First-principles data

crystal & symmetry & method & B$_0$ [GPa] \\
\hline
Mo3Pd & Pm-3n & DFT-PBEsol & 270 \\